First-principles data

At the r²SCAN+D3(BJ) level, a substitutional aluminum impurity at the magnesium site in Mg₂Sc₂Ir₄B (I4/mmm, #139) (1 in 8) shows a substitution energy of -0.73 eV.

According to vdW-DF-cx, a substitutional bismuth impurity at the silicon site (site 1 of 3) in Co₆HfZr₂Si₆ (I4/mmm, #139) (4.17% Bi) has a density of states within about 0.4 eV of the Fermi level of 0.614 states/eV per atom.

At the DFT (PBEsol) level, CrMo₂Au₁₂ (I4/m, #87) shows a volume of 16.6 Å³ per atom.

According to HSE06 hybrid DFT, the (100) surface plane of MgSc₂Au₂ (P4/mbm, #127) (19.1 Å film) has a work function of 3.56 eV.

At the r²SCAN+SOC level, a neutral tin-site vacancy (4-fold site) in Ca₂Pt₄ZnSn₃ (P-4m2, #115) (30-atom cell, from the pure elements) (remark: doubtful: it includes the strain energy of another functional's geometry) shows a formation energy of 2.18 eV.

According to rev-vdW-DF2+U, a substitutional cerium impurity at the thorium site in a sheet of Th₂S₂SeH₂ (25% Ce) (remark: doubtful) has an electron affinity of 6.10 eV.

According to r2SCAN meta-GGA, the (11-20) surface plane of SrCa₂N₂ (P-3m1, #164) (11.8 Å film) has an electron affinity of 1.84 eV.

According to r²SCAN-L, HfTi₄W (Cmmm, #65) has a volume of 18.0 Å³ per atom.

According to DFT (PBEsol), Sn substituting for Al in SrGa2Al (Pnma) (1 in 8) has a substitution energy of -0.09 eV.

At the r2SCAN meta-GGA level, a neutral Ru vacancy in Nb2Ru (I4/mmm) (27-atom cell) shows a density of states within about 0.4 eV of the Fermi level of 0.829 states/eV per atom.

According to DFT (PBEsol), the (100) surface plane of Co₂ZrGe₂ (I4/mmm, #139) (5.7 Å film) has a density of states within about 0.2 eV of the Fermi level of 1.038 states/eV per atom.

At the r2SCAN meta-GGA level, a neutral zinc-site vacancy (site 2 of 3) in Sr₄Zn₃Si (Pmm2, #25) (32-atom cell, from the pure elements) shows a formation energy of 1.04 eV.

According to N12, a (100) slab of Hf₄Se (about 8 Å thick, with Sn for the outermost Hf) has a calculated band gap of 0.00 eV.

According to PET-OMat-S (machine-learned potential), GdCoPbSi₂ (Fmm2, #42) has a bulk modulus of 92 GPa.

At the DD-RSH-CAM level, a substitutional chlorine impurity at the sulfur site (site 2 of 3) in Y₃CuGeS₇ (P6₃, #173) (1 in 28) (remark: doubtful) shows a calculated widest gap near the Fermi level of 1.333 eV. In the lab, undoped Y3CuGeS7 (hexagonal, P63) shows a band gap of 2.12 eV (approximate value).

At the HSE06 hybrid DFT level, Y₅P₄S (I4/m, #87) shows a calculated band gap of 0.00 eV.

According to r²SCAN+D3(BJ), the (001) surface of Ti3Nb2 (I4/mmm) (21.8 Å film) has a density of states within about 0.2 eV of the Fermi level of 1.613 states/eV per atom.

According to r2SCAN meta-GGA, a neutral indium-on-arsenic antisite (site 1 of 4) in InGa₅P₂As₄ (Cm, #8) (36-atom cell, from the pure elements) (remark: doubtful) has a formation energy of 2.44 eV.

At the mBEEF level, NpPd₂Ge₂ (I4/mmm, #139) shows a density of states within about 0.2 eV of the Fermi level of 1.177 states/eV per atom, a spin polarisation near the Fermi level of 37.76 % and a largest spin moment on one atom of 3.847 μB.

According to vdW-DF-cx, a substitutional bromine impurity at the tellurium site in beryllium telluride (F-43m, #216) (1 in 27) (remark: doubtful: it includes the strain energy of another functional's geometry) has a substitution energy of 1.11 eV.

According to r2SCAN meta-GGA, a substitutional iron impurity at the aluminum site in RuCu₃Al₈ (Pm-3m, #221) (1 in 32) has a substitution energy of 1.47 eV.

According to evGW0@r²SCAN, a neutral zinc-on-cadmium antisite (site 1 of 2) in MgCd₂Zn₃S₆ (Cm, #8) (36-atom cell) has a calculated widest gap near the Fermi level of 3.233 eV and a calculated gap between filled and empty levels of 3.233 eV.

At the TASK level, the (11-20) surface of MgPbSnSe3 (P3m1) (4.1 Å film) shows an ionization potential of 5.24 eV.

At the HSE06 hybrid DFT level, neutral interstitial oxygen in Sc₂PBi (R-3m, #166) (28-atom cell) shows a density of states within about 0.4 eV of the Fermi level of 0.324 states/eV per atom.

According to r²SCAN+rVV10, a substitutional iron impurity at the aluminum site in chalcopyrite silver aluminum sulfide (10% Fe) has a net spin moment of the cell of 5 μB and a largest spin moment on one atom of 3.673 μB.

According to r2SCAN meta-GGA, the (110) surface plane of In₆HgTe₄ (P-1, #2) (8.1 Å film) has an ionization potential of 4.71 eV.

According to HLE17, the (100) surface plane of strontium peroxide (Immm, #71) (10.5 Å film) has an ionization potential of 4.60 eV.

According to DFT (PBEsol), a substitutional sodium impurity at the aluminum site in NiAs-type aluminum arsenide (P6₃/mmc, #194) (1 in 18) has a substitution energy of 1.04 eV.

At the DFT (PBEsol) level, Zn substituting for As in Cu3AsS4 (P-43m) (1 in 8) shows a substitution energy of -0.95 eV.

According to rev-vdW-DF2, damiaoite (PtIn₂) has a density of states within about 0.4 eV of the Fermi level of 0.435 states/eV per atom.

According to DFT (PBEsol), a neutral sodium-site vacancy in RbNaMg₂Bi₂ (P4mm, #99) (24-atom cell, from the pure elements) has a formation energy of 1.24 eV.

At the OFR2 level, Zr₄RhGa (I422, #97) shows a density of states within about 0.2 eV of the Fermi level of 0.868 states/eV per atom.